Calculated properties

r²SCAN on HSE06 geometries run on ferroelectric orthorhombic HfO₂, yttrium-hydrogen pair (Y(Hf)–Hᵢ), charge -1, spin 1/2, about C1 symmetry, nucleus: Hf with 7 O at 2.03 to 2.26 Å, 4.35 Å from the atom with the most spin (remark: this charge is never the stable one; the electron may be partly the host's own) finished: net spin on the atom (in its Voronoi cell) = 0.006 electrons